compound & space group & system & method & calculated band gap [eV] \\
\hline
SnZr$_2$SSe$_5$ & Cm, #8 & - & HSE06+D3(BJ) & 0.59 \\
ordered Mg$_{0.5}$Zn$_{0.5}$Se & P3m1, #156 & uniaxially strained by +3% along [0001] & HSE06@PBE & 2.51 \\
ordered LaIn$_{0.5}$Ga$_{0.5}$ & P4/mmm, #123 & - & HSE06 & 0.00 \\
Cs$_3$K$_2$AuBi$_2$ intermetallic & R$\bar{3}$m, #166 & - & DD-PBE0 & 0.88 \\